DFT results

[RPBE] H migration in bulk Rh (remark: the same calculation in r2SCAN missed its lab check): migration barrier of the interstitial H = 0.37 eV